* ScIr₂Ga₄ in #166: vdW-DF2 density of states within about 0.4 eV of the Fermi energy 0.469 states/eV per atom